tetragonal CsNi12N4 [P4/mmm] by r²SCAN → formation energy per atom 0.06 eV atom⁻¹